Relaxed structures from a DFT study of the reaction SiH2Br2(g) → SiH2Br* + Br* (dissociative adsorption) at two neighbouring rebonded atoms at a step's foot (bare Si and bare Si) on otherwise H-covered Si(001)-2×1 with rebonded SB steps

They can include metastable forms and reference structures, such as a clean host or a free molecule. Learned potentials proposed many of the starting structures, and made any amorphous part.

A slab (Br2H92Si205), relaxed in r2SCAN+rVV10 with the first 128 atoms held:
299
Lattice="15.3748 0 0 0 30.7495 0 0 0 27.5" pbc="T T F"
H 1.922 0.789 6
H 5.766 0.789 6
H 9.609 0.789 6
H 13.453 0.789 6
H 1.922 3.055 6
H 5.766 3.055 6
H 9.609 3.055 6
H 13.453 3.055 6
H 1.922 4.633 6
H 5.766 4.633 6
H 9.609 4.633 6
H 13.453 4.633 6
H 1.922 6.899 6
H 5.766 6.899 6
H 9.609 6.899 6
H 13.453 6.899 6
H 1.922 8.476 6
H 5.766 8.476 6
H 9.609 8.476 6
H 13.453 8.476 6
H 1.922 10.742 6
H 5.766 10.742 6
H 9.609 10.742 6
H 13.453 10.742 6
H 1.922 12.32 6
H 5.766 12.32 6
H 9.609 12.32 6
H 13.453 12.32 6
H 1.922 14.586 6
H 5.766 14.586 6
H 9.609 14.586 6
H 13.453 14.586 6
H 1.922 16.164 6
H 5.766 16.164 6
H 9.609 16.164 6
H 13.453 16.164 6
H 1.922 18.43 6
H 5.766 18.43 6
H 9.609 18.43 6
H 13.453 18.43 6
H 1.922 20.007 6
H 5.766 20.007 6
H 9.609 20.007 6
H 13.453 20.007 6
H 1.922 22.273 6
H 5.766 22.273 6
H 9.609 22.273 6
H 13.453 22.273 6
H 1.922 23.851 6
H 5.766 23.851 6
H 9.609 23.851 6
H 13.453 23.851 6
H 1.922 26.117 6
H 5.766 26.117 6
H 9.609 26.117 6
H 13.453 26.117 6
H 1.922 27.695 6
H 5.766 27.695 6
H 9.609 27.695 6
H 13.453 27.695 6
H 1.922 29.961 6
H 5.766 29.961 6
H 9.609 29.961 6
H 13.453 29.961 6
Si 1.922 1.922 6.968
Si 5.766 1.922 6.968
Si 9.609 1.922 6.968
Si 13.453 1.922 6.968
Si 1.922 5.766 6.968
Si 5.766 5.766 6.968
Si 9.609 5.766 6.968
Si 13.453 5.766 6.968
Si 1.922 9.609 6.968
Si 5.766 9.609 6.968
Si 9.609 9.609 6.968
Si 13.453 9.609 6.968
Si 1.922 13.453 6.968
Si 5.766 13.453 6.968
Si 9.609 13.453 6.968
Si 13.453 13.453 6.968
Si 1.922 17.297 6.968
Si 5.766 17.297 6.968
Si 9.609 17.297 6.968
Si 13.453 17.297 6.968
Si 1.922 21.14 6.968
Si 5.766 21.14 6.968
Si 9.609 21.14 6.968
Si 13.453 21.14 6.968
Si 1.922 24.984 6.968
Si 5.766 24.984 6.968
Si 9.609 24.984 6.968
Si 13.453 24.984 6.968
Si 1.922 28.828 6.968
Si 5.766 28.828 6.968
Si 9.609 28.828 6.968
Si 13.453 28.828 6.968
Si 0 1.922 8.327
Si 3.844 1.922 8.327
Si 7.687 1.922 8.327
Si 11.531 1.922 8.327
Si 0 5.766 8.327
Si 3.844 5.766 8.327
Si 7.687 5.766 8.327
Si 11.531 5.766 8.327
Si 0 9.609 8.327
Si 3.844 9.609 8.327
Si 7.687 9.609 8.327
Si 11.531 9.609 8.327
Si 0 13.453 8.327
Si 3.844 13.453 8.327
Si 7.687 13.453 8.327
Si 11.531 13.453 8.327
Si 0 17.297 8.327
Si 3.844 17.297 8.327
Si 7.687 17.297 8.327
Si 11.531 17.297 8.327
Si 0 21.14 8.327
Si 3.844 21.14 8.327
Si 7.687 21.14 8.327
Si 11.531 21.14 8.327
Si 0 24.984 8.327
Si 3.844 24.984 8.327
Si 7.687 24.984 8.327
Si 11.531 24.984 8.327
Si 0 28.828 8.327
Si 3.844 28.828 8.327
Si 7.687 28.828 8.327
Si 11.531 28.828 8.327
Si 0.001 3.844 9.629
Si 3.844 3.844 9.63
Si 7.689 3.844 9.631
Si 11.531 3.844 9.631
Si 3.861 11.527 9.614
Si 7.67 11.526 9.619
Si 11.547 11.525 9.621
Si 15.356 11.527 9.613
Si 3.863 26.911 9.616
Si 7.668 26.911 9.616
Si 11.551 26.911 9.616
Si 15.355 26.91 9.616
Si 3.867 15.381 9.667
Si 7.661 15.382 9.667
Si 11.557 15.381 9.668
Si 15.352 15.381 9.667
Si 3.877 19.218 9.711
Si 7.655 19.218 9.711
Si 11.564 19.218 9.711
Si 15.342 19.218 9.711
Si 3.869 23.056 9.669
Si 7.663 23.057 9.669
Si 11.556 23.057 9.669
Si 15.35 23.056 9.669
Si -0.001 7.717 9.793
Si 3.844 7.717 9.793
Si 7.686 7.717 9.795
Si 11.532 7.717 9.795
Si -0.001 30.718 9.794
Si 3.846 30.719 9.794
Si 7.685 30.718 9.794
Si 11.533 30.719 9.794
Si 1.923 3.843 10.944
Si 5.767 3.843 10.945
Si 9.61 3.845 10.948
Si 13.454 3.842 10.944
Si 1.921 11.497 10.868
Si 9.607 11.494 10.886
Si 9.608 15.388 10.949
Si 1.922 26.94 10.869
Si 9.609 26.94 10.869
Si 5.766 11.58 10.956
Si 13.452 11.578 10.957
Si 1.922 15.38 10.953
Si 1.922 19.218 11.006
Si 9.609 19.22 11.006
Si 1.922 23.056 10.953
Si 9.609 23.057 10.953
Si 5.766 26.857 10.958
Si 13.453 26.857 10.958
Si 5.763 15.431 11.071
Si 13.456 15.431 11.07
Si 5.766 23.009 11.073
Si 13.453 23.009 11.073
Si 1.921 7.757 11.235
Si 5.765 7.773 11.241
Si 9.609 7.751 11.237
Si 13.453 7.772 11.242
Si 5.766 19.219 11.174
Si 13.453 19.219 11.174
Si 1.922 30.679 11.234
Si 5.766 30.659 11.245
Si 9.609 30.678 11.233
Si 13.454 30.657 11.243
Si 1.921 13.392 12.161
Si 9.609 13.405 12.157
Si 1.922 25.043 12.161
Si 9.609 25.043 12.161
Si 5.759 13.473 12.334
Si 13.461 13.474 12.331
Si 1.922 17.269 12.304
Si 9.61 17.271 12.305
Si 1.922 21.168 12.304
Si 9.609 21.169 12.304
Si 5.766 24.967 12.338
Si 13.453 24.966 12.338
Si 1.923 2.009 12.428
Si 5.766 2.002 12.426
Si 9.609 2.007 12.427
Si 13.456 2 12.423
Si 1.922 5.677 12.429
Si 5.767 5.682 12.428
Si 9.612 5.675 12.439
Si 13.454 5.681 12.427
Si 1.919 9.849 12.524
Si 9.605 9.827 12.541
Si 1.922 28.588 12.525
Si 9.609 28.588 12.525
Si 5.759 9.87 12.552
Si 13.46 9.869 12.552
Si 5.765 17.273 12.556
Si 13.454 17.273 12.556
Si 5.766 21.165 12.556
Si 13.453 21.165 12.556
Si 5.766 28.557 12.559
Si 13.453 28.557 12.559
Si -0.001 2.636 13.641
Si 3.846 2.637 13.642
Si 7.686 2.635 13.642
Si 11.534 2.628 13.637
Si -0.001 5.047 13.642
Si 3.846 5.048 13.642
Si 7.685 5.047 13.647
Si 11.538 5.037 13.644
Si 0.063 13.132 13.569
Si 3.779 13.132 13.567
Si 7.746 13.152 13.556
Si 11.474 13.153 13.551
Si 0.063 25.303 13.567
Si 3.781 25.303 13.567
Si 7.75 25.304 13.567
Si 11.469 25.304 13.567
Si 0.022 10.632 13.739
Si 3.818 10.632 13.733
Si 7.701 10.65 13.695
Si 11.514 10.659 13.671
Si 0.024 27.802 13.736
Si 3.82 27.802 13.736
Si 7.711 27.802 13.736
Si 11.507 27.802 13.736
Si 0.116 17.18 13.804
Si 3.728 17.18 13.804
Si 7.803 17.184 13.804
Si 11.416 17.182 13.805
Si 0.116 21.256 13.804
Si 3.728 21.256 13.804
Si 7.803 21.258 13.804
Si 11.416 21.258 13.804
Si 0.711 15.066 14.901
Si 3.131 15.066 14.9
Si 8.4 15.071 14.902
Si 10.821 15.069 14.903
Si 0.712 23.369 14.9
Si 3.132 23.37 14.9
Si 8.399 23.371 14.901
Si 10.82 23.371 14.901
H -0.001 2.109 15.038
H 3.845 2.111 15.039
H 7.687 2.107 15.039
H 11.534 2.102 15.035
H 11.551 5.54 15.049
H -0.001 5.573 15.04
H 3.845 5.574 15.04
H 7.681 5.567 15.047
Si 0.714 19.218 14.981
Si 3.129 19.218 14.981
Si 8.402 19.221 14.981
Si 10.817 19.22 14.981
H 0.039 10.141 15.148
H 3.806 10.141 15.143
H 0.04 28.293 15.146
H 3.804 28.293 15.146
H 7.727 28.293 15.146
H 11.492 28.294 15.146
H 9.586 11.044 15.894
Br 9.949 8.036 16.041
H 0.227 15.067 16.314
H 3.616 15.066 16.314
H 7.913 15.068 16.315
H 11.308 15.064 16.316
H 0.227 23.369 16.314
H 3.617 23.369 16.314
H 7.915 23.37 16.314
H 11.304 23.37 16.314
H 0.221 19.219 16.391
H 3.622 19.219 16.391
H 7.909 19.221 16.391
H 11.31 19.22 16.391
Si 10.093 10.075 16.889
Br 12.178 10.584 17.416
H 9.303 10.09 18.134
